| Compound | System | Theory | Remark | Result |
|---|---|---|---|---|
| gaseous Ir(acac)(CO)⁺ | doublet, cation of: (acetylacetonato)(carbonyl)iridium | ωB97X-D3(BJ) | - | shortest centre–ligand Ir–O bond distance 1.943 angstrom; max. central atom-ligand distance d(Ir-O) 1.969 angstrom; central atom–ligand distance d(Ir–C) 1.927 angstrom; narrowest C–Ir–O angle 88 deg; widest C–Ir–O angle 177 deg; O–Ir–O valence angle 95 deg |
| gaseous Ir(thd)⁻ | doublet, anion of: (2,2,6,6-tetramethyl-3,5-heptanedionato)iridium | ωB97X-D3(BJ) | a ground state's spin is unsure | shortest centre–ligand Ir–O bond distance 1.977 angstrom; max. central atom-ligand distance d(Ir-O) 2.182 angstrom; O–Ir–O valence angle 96 deg |
| gaseous Ir(hfac)(CO) | name: carbonyl(hexafluoroacetylacetonato)iridium | ωB97X-D3(BJ) | - | shortest centre–ligand Ir–O bond distance 1.949 angstrom; max. central atom-ligand distance d(Ir-O) 2.021 angstrom; central atom–ligand distance d(Ir–C) 1.843 angstrom; narrowest C–Ir–O angle 91 deg; widest C–Ir–O angle 176 deg; O–Ir–O valence angle 94 deg |
| gaseous Ir(acac)(CO)⁻ | doublet, anion of: (acetylacetonato)(carbonyl)iridium | ωB97X-D3(BJ) | - | shortest centre–ligand Ir–O bond distance 2.122 angstrom; max. central atom-ligand distance d(Ir-O) 2.344 angstrom; central atom–ligand distance d(Ir–C) 1.779 angstrom; narrowest C–Ir–O angle 106 deg; widest C–Ir–O angle 171 deg; O–Ir–O valence angle 82 deg |
| gaseous Ir(acac)3⁻ | doublet, anion of: tris(acetylacetonato)iridium | ωB97X-D3(BJ) | the ion is at best metastable | shortest centre–ligand Ir–O bond distance 1.998 angstrom; max. central atom-ligand distance d(Ir-O) 2.057 angstrom; smallest ∠(O–Ir–O) 86 deg; largest O–Ir–O bond angle 176 deg |
| gaseous Ir(OH)3⁺ | doublet, cation of: trihydroxoiridium | ωB97X-D3(BJ) | - | shortest centre–ligand Ir–O bond distance 1.792 angstrom; max. central atom-ligand distance d(Ir-O) 1.807 angstrom; smallest ∠(O–Ir–O) 116 deg; largest O–Ir–O bond angle 122 deg |
| gaseous IrO2(OH)⁻ | doublet, anion of: hydroxodioxoiridium | ωB97X-D3(BJ) | - | shortest centre–ligand Ir–O bond distance 1.732 angstrom; max. central atom-ligand distance d(Ir-O) 1.926 angstrom; smallest ∠(O–Ir–O) 117 deg; largest O–Ir–O bond angle 126 deg |